Calculated properties

We ran rev-vdW-DF2//r²SCAN+rVV10 on the reaction RuO4 → RuO3* + O* at a full inhibitor layer of (dimethylamino)trimethylsilane (bound by SiMe3(NMe2) → SiC5H14N* + ½ H2; 1.9 per nm²), less one molecule per cell, on bare Ru(0001) (1.57 nm² cell) (remark: not checked against measurements; an unconfirmed saddle) and found that its transition-state energy relative to the separated reactants is -4.89 eV and its E_TS(inhibited) − E_TS(uninhibited), each at its best site is -0.35 eV.
We ran r²SCAN+rVV10 on the reaction O-H* + MoCl5 → O-MoCl4* + HCl at a full inhibitor layer of ethanol (bound by EtOH + OH* → C2H5O* + H2O; 5.4 per nm²), less one molecule per cell, on a-Al2O3 (7.2 OH/nm²) (1.11 nm² surface unit cell) (remark: not checked against measurements; from a constrained structure, not a true saddle; one patch of a glass that a learned potential made; the slab has a lower form) and found that its transition-state energy relative to the separated reactants is 0.84 eV, its reaction barrier from the adsorbed state is 1.78 eV and its E_TS(inhibited) − E_TS(uninhibited), each at its best site is 2.16 eV.
We ran HSE06-D3(BJ)//r²SCAN+rVV10 on the reaction N-H* + WF6 → N-WF5* + HF at a full inhibitor layer of acetylacetone (enol) (bound by Hacac + NH2* → C5H7O2* + NH3; 3.4 per nm²), less one molecule per cell, on amorphous Si3N4 with 4.3 NH2 and 4.3 NH per nm² (1.16 nm² cell) (remark: not checked against measurements; from a constrained structure, not a true saddle; its edge-sharing tetrahedra may be unusually reactive; one patch of a glass that a learned potential made; the slab has a lower form) and found that its transition-state energy relative to the separated reactants is 0.97 eV, its reaction barrier from the adsorbed state is 1.40 eV and its E_TS(inhibited) − E_TS(uninhibited), each at its best site is 1.62 eV.
When the reaction O-H* + HfCl4 → O-HfCl3* + HCl at a full inhibitor layer of ethanol (bound by EtOH + OH* → C2H5O* + H2O; 5.9 per nm²) on a-HfO2 (6.7 OH/nm²) (1.19 nm² surface unit cell) is calculated with optB88-vdW//r²SCAN+rVV10 (remark: not checked against measurements; one patch of a glass that a learned potential made), the transition-state energy relative to the separated reactants is 0.87 eV, the reaction barrier from the adsorbed state is 1.60 eV, the E_TS(inhibited) − E_TS(uninhibited), each at its best site is 2.36 eV, the energy change of reaction from isolated reactants to adsorbed products is -0.50 eV and the overall energy change of reaction from isolated reactants to isolated products is 0.17 eV.
When the reaction O-H* + MoO2Cl2 → O-MoO2Cl* + HCl at a full inhibitor layer of (dimethylamino)trimethylsilane (bound by SiMe3(NMe2) + H* → SiC3H9* + C2H7N; 2.7 per nm²) on amorphous MoO3 with an OH density of 4.1 nm⁻², as a model of native Mo oxide (1.46 nm² surface unit cell) is calculated with rev-vdW-DF2//r²SCAN+rVV10 (remark: not checked against measurements; a surface atom is drawn up, over an unknown barrier; from a constrained structure, not a true saddle; one patch of a glass that a learned potential made; the products lie above the transition state), the transition-state energy relative to the separated reactants is 0.00 eV and the E_TS(inhibited) − E_TS(uninhibited), each at its best site is -0.16 eV.
When the etch step (*O)2(*SiF)SiF + F(g) → (*O)(*SiF)SiF2 + *O• (F• breaking the Si-O back bond, from the Si side; O inserted in two of its back bonds) on mono-F-terminated Si(100)-(2×1) (one F bonded to each dimer atom) (surface unit cell of 1.18 nm²) is calculated with HSE06-D3(BJ)//r²SCAN+rVV10 with a ωB97M-V cluster correction (remark: r2SCAN+rVV10 missed its lab check on barriers; a barrierless path may exist; its electronic state is in doubt; semilocal DFT tends to lower or remove radicals' barriers; the saddle covers only a later part of the step), the transition-state energy relative to the separated reactants is -2.69 eV.
When the reaction O-H* + Hf(MeCp)2Me(OMe) → O-Hf(MeCp)2(OMe)* + CH4 (Hf(MeCp)2Me(OMe) = methoxo(methyl)bis(methylcyclopentadienyl)hafnium) at a full inhibitor layer of acetic acid (bound by AcOH + OH* → C2H3O2* + H2O; 3.4 per nm²), less one molecule per cell, on a-SiO2 (4.1 OH/nm²) (1.45 nm² surface unit cell) is calculated with ωB97M-V//r²SCAN+rVV10 (remark: not checked against measurements; one patch of a glass that a learned potential made; the slab has a lower form), the transition-state energy relative to the separated reactants is 0.07 eV, the reaction barrier from the adsorbed state is 1.22 eV, the E_TS(inhibited) − E_TS(uninhibited), each at its best site is 0.68 eV, the energy change of reaction from isolated reactants to adsorbed products is -2.36 eV and the overall energy change of reaction from isolated reactants to isolated products is -2.18 eV.
We ran r²SCAN+rVV10 on the reaction WCl5 → WCl4* + Cl* at a full inhibitor layer of acetic acid (bound by AcOH → C2H3O2* + ½ H2; 7.4 per nm²), less one molecule per cell, on clean (110) facet of W (1.48 nm² surface unit cell) (remark: not checked against measurements; the inhibitors move aside, over an unknown barrier) and found that its transition-state energy relative to the separated reactants is 0.36 eV and its energy change of reaction from isolated reactants to adsorbed products is -0.63 eV.
When the reaction [C4H4N]* + MoCl5 → Cl* + [C4H4N]MoCl4* at a full inhibitor layer of pyrrole (bound by pyrrole → C4H4N* + ½ H2; 4.6 per nm²) on clean (110) facet of Mo (1.54 nm² surface unit cell) is calculated with optB88-vdW//r²SCAN+rVV10 (remark: not checked against measurements; an unconfirmed saddle), the transition-state energy relative to the separated reactants is -0.59 eV.
We ran r²SCAN+rVV10 on the reaction Ru(EtCp)(dmpd) → Ru(dmpd)* + EtCp* (Ru(EtCp)(dmpd) = (2,4-dimethylpentadienyl)(ethylcyclopentadienyl)ruthenium) at a full inhibitor layer of pyridine (bound by pyridine → C5H4N* + ½ H2; 4.5 per nm²), less one molecule per cell, on clean TiN(100) (1.78 nm² surface unit cell) (remark: not checked against measurements; from a constrained structure, not a true saddle) and found that its transition-state energy relative to the separated reactants is 5.63 eV and its E_TS(inhibited) − E_TS(uninhibited), each at its best site is 5.36 eV.
We ran r²SCAN on r²SCAN+rVV10 geometries on the reaction Si-N + H2 → Si-H + H-N of one molecule with one Si-N bond in amorphous SiOCN (hydrogen content 11 at.%, cell composition Si40O40N18C10H14) (for one 1.75 Å bond chosen to give a low-energy product, with 2 O plus 2 N around the Si under attack and 3 Si around the leaving N, at 125° and 126° to the bond) (remark: barely checked against measurements; the glass is a bond-switching model; probably about 0.2 eV too low, to judge by coupled cluster on molecules) and found that its barrier height ΔE‡ relative to the infinitely separated molecule and glass is 2.36 eV and its ΔE‡ relative to the molecule's lowest minimum beside the bond is 2.41 eV.
When the reaction Ru(EtCp)2 → C14H17Ru* + H* (by C-H scission; Ru(EtCp)2 = bis(ethylcyclopentadienyl)ruthenium) at a full inhibitor layer of methanethiol (bound by MeSH → CH3S* + ½ H2; 6.1 per nm²), less one molecule per cell, on bare Cu(111) (1.48 nm² cell) is calculated with optB88-vdW//r²SCAN+rVV10 (remark: not checked against measurements; an unconfirmed saddle; the inhibitors move aside, over an unknown barrier), the transition-state energy relative to the separated reactants is 1.14 eV, the reaction barrier from the adsorbed state is 2.13 eV and the E_TS(inhibited) − E_TS(uninhibited), each at its best site is 0.97 eV.
When the reaction Ta-O + NH3 → Ta-NH2 + H-O of one molecule with one Ta-O bond in amorphous Ta2O5 network (a single 1.92 Å bond, picked for its low product energy, between the attacked Ta (bound to 5 O) and the leaving O (bound to 2 Ta, bond angle 153°)) is calculated with rev-vdW-DF2 on r²SCAN+rVV10 geometries (remark: barely checked against measurements; a learned potential made the glass; probably about 0.2 eV too low, to judge by coupled cluster on molecules; the search is unsure in glasses with a metal; the attacked bond doesn't fully break), the barrier height ΔE‡ relative to the infinitely separated molecule and glass is 1.11 eV and the ΔE‡ relative to the molecule's lowest minimum beside the bond is 1.69 eV.